DFT results

Compound; Symmetry; System; Method; Remark; Result
tetragonal PtRhNiAl3; No. 139; -; r²SCAN; -; compression modulus 199 GPa
(11-20)-oriented trigonal PdAu3In3Sn3 surface; No. 156; 4.4 Å film; r²SCAN; -; "nearest-neighbor distance averaged over all atoms 2.732 Å; distance between the top and bottom atomic planes of the slab 2.856 Å; shortest nearest-neighbor distance 2.636 Å"
ZnAlPS; -; (11-20) film, about 13 Å thick (on the ordered crystal's own axes), with N for the outermost P; r²SCAN; -; EA 3.32 eV
SnPb2Se4; Cm; -; optB88-vdW; -; average DOS within approximately ±0.4 eV of the Fermi level 0.309 states/eV per atom
ScInCrWO8; P3m1; -; r²SCAN; -; ΔHf -2.27 eV/atom
BaIrGa2; P63/mmc; -; GGA-PBEsol; -; min. optical phonon freq. at Γ (imag. as negative) 41.06 cm^-1
(010)-oriented monoclinic CuCd2InSe4 surface; No. 8; 10.5 Å film; vdW-DF2; doubtful: it includes the strain energy of another functional's geometry; specific surface energy 0.33 J/m2
tetragonal Pd9Sn2Bi; No. 123; neutral missing tin atom, 24-atom cell; r²SCAN; -; "average outward relaxation of the first-neighbor shell around the defect -0.016 Å; maximum atomic displacement in the host lattice 0.097 Å"
rhombohedral Ta2VFe3; No. 166; manganese replacing vanadium, 1 in 4; r²SCAN; doubtful; energy of substitution 0.20 eV
L12 FePd3; Pm-3m; (311) surface, 4.6 Å film; GGA-PBEsol; -; "average DOS within approximately ±0.2 eV of the Fermi level 0.748 states/eV per atom; max. atomic spin moment ms 3.352 μB"
(11-20)-oriented rhombohedral MgPbSe2 surface; No. 160; 10.0 Å film; sX-LDA; -; calculated Eg^dir 2.177 eV
(11-20)-oriented rhombohedral SrCa2Zn2Ga2 surface; No. 166; 11.2 Å film; r²SCAN+SOC; doubtful: it includes the strain energy of another functional's geometry; specific surface energy 0.92 J/m2
(110)-oriented tetragonal PdCuZnAl surface; No. 99; 10.7 Å film; LDA; doubtful: it includes the strain energy of another functional's geometry; specific surface energy 1.72 J/m2
Ti2RhN; R-3m; (11-20) surface, 5.8 Å film; GGA-PBEsol; -; average DOS within approximately ±0.2 eV of the Fermi level 0.921 states/eV per atom
CaPdBi; -; (110)-oriented slab, about 7 Å thick, with Y for the outermost Ca; GGA-PBEsol; -; work function 4.08 eV
(111)-oriented cubic Y6In2N surface; No. 225; 11.1 Å film; r²SCAN; -; "nearest-neighbor distance averaged over all atoms 2.602 Å; distance between the top and bottom atomic planes of the slab 8.553 Å; shortest nearest-neighbor distance 2.343 Å"